DFT results

We ran DFT (r2SCAN) on Al4 As3 N1 (Pmm2) (at the lattice parameters of Ga4NAs3) and found that its electronic density of states near the Fermi level (within about 0.2 eV) is 0.019 states/eV per atom.
When C1 N3 Nb3 Ti1 (Pm-3m) is calculated with rMS-RPBEl (remark: doubtful), the electronic density of states near the Fermi level (within about 0.2 eV) is 0.479 states/eV per atom.
We ran rev-vdW-DF2 on N4 Ti4 Zr1 (I4/m) ((001) in-plane biaxial strain of -4.5%) (remark: doubtful: the average over energy may be far from the value at the Fermi level itself, and can even change the other way) and found that its electronic density of states near the Fermi level (within about 0.2 eV) is 0.443 states/eV per atom.
We ran TPSS on Nb1 Re2 Zr1 (P4/mmm) and found that its electronic density of states near the Fermi level (within about 0.2 eV) is 0.598 states/eV per atom and its average vF is 5.391 10⁵ m/s.
When Al1 Au1 Zr1 (P63mc) (at the lattice parameters of ZrAuGa) is calculated with r2SCAN+SOC, the electronic density of states near the Fermi level (within about 0.2 eV) is 0.267 states/eV per atom.
When C5 Nb1 Si3 Ta1 (P3m1) (under 4.5 GPa) is calculated with r2SCAN+SOC (remark: doubtful: the average over energy may be far from the value at the Fermi level itself, and can even change the other way), the electronic density of states near the Fermi level (within about 0.2 eV) is 0.311 states/eV per atom.
We ran DFT (PBEsol) on Mg2 Pt3 Sc2 (R-3m) and found that its electronic density of states near the Fermi level (within about 0.2 eV) is 0.534 states/eV per atom, its isotropic shear modulus μ (Hill approximation) is 42.28 GPa, its VRH-averaged elastic modulus E is 112.3 GPa, its single-crystal elastic constant C11 is 180.2 GPa, its single-crystal elastic constant C12 is 94.56 GPa and its single-crystal elastic constant C13 is 70.96 GPa.
When Ni2CuGa (I-4m2) is calculated with BEEF-vdW, the electronic density of states near the Fermi level (within about 0.2 eV) is 0.575 states/eV per atom, the average vF is 4.674 10⁵ m/s, the Drude plasma energy ħω_p averaged over directions is 5.501 eV, the ab-plane unscreened plasma frequency is 5.010 eV, the Drude ħω_p (c-axis component) is 6.370 eV and the ⟨ρλ⟩ (orientational average) is 8.649 10⁻¹⁶ Ω m².
When C2 Mo1 Sc1 (P63/mmc) is calculated with SG4, the electronic density of states near the Fermi level (within about 0.2 eV) is 0.619 states/eV per atom.
We ran r2SCAN+SOC on B20 PtAl (P213) (shear strain of +2.25% between the [110] and [001] directions) and found that its electronic density of states near the Fermi level (within about 0.2 eV) is 0.191 states/eV per atom, its E(ε) − E(0) is 1.858 meV per atom and its shearing stress (τ) is 1.819 GPa.
When Ta3 Ti1 W2 (P4/mmm) is calculated with LDA (VWN), the electronic density of states near the Fermi level (within about 0.2 eV) is 1.163 states/eV per atom.
When Cd1 Ga1 Ni2 (P4/mmm) is calculated with r2SCAN+rVV10, the electronic density of states near the Fermi level (within about 0.2 eV) is 0.524 states/eV per atom and the average vF is 5.359 10⁵ m/s.
When Al1 As2 In3 N2 (Cm) is calculated with DFT (PBEsol), the electronic density of states near the Fermi level (within about 0.2 eV) is 0.069 states/eV per atom.
When C1 Hf1 Nb2 (Cmmm) is calculated with WC, the electronic density of states near the Fermi level (within about 0.2 eV) is 0.546 states/eV per atom and the average vF is 3.493 10⁵ m/s.
We ran OFR2 on B2NAs (Pmn21) (on the lattice of B2NP) and found that its electronic density of states near the Fermi level (within about 0.2 eV) is 0.043 states/eV per atom.
When Ga3NAs2 (P3m1) is calculated with DFT (LDA), the electronic density of states near the Fermi level (within about 0.2 eV) is 0.098 states/eV per atom.
We ran DFT (PBEsol) on Cr1 Mn2 Ni1 (P4/mmm) (uniaxial [100] strain of +1.5%) (remark: doubtful) and found that its electronic density of states near the Fermi level (within about 0.2 eV) is 0.902 states/eV per atom, its average vF is 2.084 10⁵ m/s, its spin polarization P close to the Fermi level is -50.11 %, its maximum local spin moment is 2.482 μB, its E(ε) − E(0) is 0.691 meV per atom and its applied uniaxial stress (σ > 0 for tension) is 1.525 GPa.
When Ga1 La3 Zn2 (Cmmm) is calculated with PBEsol+D3(BJ), the electronic density of states near the Fermi level (within about 0.2 eV) is 1.058 states/eV per atom.
When Cu2 Mg1 Sc1 (Fm-3m) ((111) in-plane biaxial strain of -1%) is calculated with hybrid DFT (HSE06), the electronic density of states near the Fermi level (within about 0.2 eV) is 0.556 states/eV per atom, the average vF is 6.040 10⁵ m/s, the E(ε) − E(0) is 1.785 meV per atom and the average of the two in-plane principal stresses (tension taken as positive) is -1.718 GPa.
We ran PBEsol+SOC on Rh7Ga (Fm-3m) and found that its electronic density of states near the Fermi level (within about 0.2 eV) is 1.056 states/eV per atom.
We ran DFT (PBEsol) on La1 P1 Pt1 (I41md) and found that its electronic density of states near the Fermi level (within about 0.2 eV) is 0.470 states/eV per atom, its isotropic shear modulus μ (Hill approximation) is 50.06 GPa, its VRH-averaged elastic modulus E is 133.2 GPa, its single-crystal elastic constant C11 is 191.0 GPa, its single-crystal elastic constant C12 is 84.38 GPa and its single-crystal elastic constant C13 is 102.6 GPa.
When CoZnSi (P21/m) is calculated with AM05, the electronic density of states near the Fermi level (within about 0.2 eV) is 0.451 states/eV per atom.
When Ni2 W3 (C2/m) is calculated with DFT (LDA), the electronic density of states near the Fermi level (within about 0.2 eV) is 0.505 states/eV per atom.
We ran hybrid DFT (HSE06) on Y2HfTi3Ir4 (C222) and found that its electronic density of states near the Fermi level (within about 0.2 eV) is 0.734 states/eV per atom.